Simulation summary

| Crystal | Space group | System | Functional | Remark | Energy of substitution [eV] |
|---|---|---|---|---|---|
| CaMg2Ir | Cmcm | Pb substituting for Mg, 1 in 16 | HSE06 | - | -0.02 |
| Y4AuCu2Zn | R-3m | Cd_{Au}, 1-in-4 replacement | optB88-vdW | doubtful: it includes the strain energy of another functional's geometry | 1.47 |
| Cu2HgSiS4 | Pmn21 | Ru substituting for Si, 1 in 4 | HSE06 | doubtful: it includes the strain energy of another functional's geometry | 2.23 |
| Ca2PdCuP2 | P-6m2 | Mg substituting for Ca, 1 in 18 | LDA | doubtful: it includes the strain energy of another functional's geometry | 1.65 |
| Ag2AlTe3 | Cc | Cl_{Te} (site 3 of 3), 1-in-18 replacement | WC | doubtful: it includes the strain energy of another functional's geometry | -1.22 |
| Bi4As2S3 | P-3m1 | Ge_{As}, 1-in-8 replacement | rVV10 | - | 1.13 |
| HgIn4P4S | R3m | Ga substituting for In (site 2 of 4), 1 in 16 | PBEsol | - | -0.26 |
| MgCN2 | R-3m | Mn_{Mg}, 1-in-8 replacement | PBEsol | - | 2.72 |
| TaW3S2Se6 | Pmm2 | Te substituting for Se (site 1 of 3), 1 in 12 | r2SCAN+rVV10 | - | 0.86 |
| K2AgCuTe2 | P-6m2 | Ra_{K}, 1-in-8 replacement | rMS-RPBEl | doubtful: it includes the strain energy of another functional's geometry | -0.07 |
| Ta2WMo2Si3 | C2/c | Hf_{Ta}, 1-in-8 replacement | r2SCAN+SOC | doubtful: it includes the strain energy of another functional's geometry | -0.21 |
| Pt5Al | Cmmm | Ni substituting for Pt (site 1 of 3), 1 in 30 | r2SCAN+rVV10 | doubtful: it includes the strain energy of another functional's geometry | -0.25 |
| L12 AgPt₃ | - | Be dopant on an Ag site, substituted fraction x = 1/8 | SevenNet-l3i5 (machine-learned potential) | - | -1.31 |
| BaPtZn | P6_3/mmc | La_{Ba}, 1-in-8 replacement | r2SCAN+SOC | - | -0.38 |
| TiS2 | I4_1/amd | I_{S}, 1-in-16 replacement | PBEsol | - | 0.12 |
| TiMn2Pt | P4/mmm | Mo_{Ti}, 1-in-8 replacement | r2SCAN+rVV10 | - | 1.66 |
| LaYPdCu | F-43m | Ag_{Cu}, 1-in-8 replacement | HSE06 | - | -0.15 |
| PbCdSe2 | C2/m | Li_{Pb} (site 1 of 2), 1-in-12 replacement | rev-vdW-DF2 | doubtful: it includes the strain energy of another functional's geometry | -0.54 |
| Hf3Fe2In3 | P31m | Cd substituting for In, 1 in 9 | HSE06 | - | 0.47 |
| In4AlP3Sb2 | I-4m2 | Te_{Sb}, 1-in-6 replacement | PBEsol | doubtful: it relaxed to a cell whose proportions differ from the given one's by over 8% | 0.28 |
| WMo9Ge4Si2 | P1 | Sn_{Si} (next to 10 Mo), 1-in-4 replacement | r2SCAN | - | 1.88 |
| AgC4N3 | Ima2 | Ge substituting for N (site 1 of 2), 1 in 12 | r2SCAN+D3(BJ) | - | 2.95 |
| Ga5AlAs2Sb4 | Pm | Sn_{Al}, 1-in-4 replacement | r2SCAN | doubtful | 1.06 |
| Zr3AlC2 MAX phase | - | Mg_{Al}, 1-in-6 replacement | PBEsol | - | 1.01 |
| rock-salt HfN | Fm-3m | Pt substituting for Hf, 1 in 16 | MS-PBEl | doubtful: it includes the strain energy of another functional's geometry | 5.15 |
| Cd2GeSiP4 | I-4 | S_{P}, 1-in-20 replacement | PET-OMat-S (machine-learned potential) | - | -0.12 |
| fluorite-type PtSn2 | - | In_{Pt}, 1-in-8 replacement | r2SCAN | doubtful | 2.65 |
| Mg6Ir2Ag | P-3m1 | Al_{Mg} (next to 4 Ir and 10 Mg), 1-in-24 replacement | HSE06 | - | -0.35 |
| CsMg4As3 | P4/mmm | S_{As} (8-fold site), 1-in-12 replacement | SevenNet-l3i5 (machine-learned potential) | - | -1.04 |
| KNaRu2O6 | C2/c | Cs_{K}, 1-in-4 replacement | r2SCAN+D3(BJ) | not the ground state | 0.35 |
| Au14ZnIn | P4/mmm | Ag_{Au} (site 2 of 5), 1-in-28 replacement | PBEsol | - | -0.18 |
| trirutile MgTa2O6 | - | Sn_{Ta}, 1-in-8 replacement | PBEsol | - | 6.31 |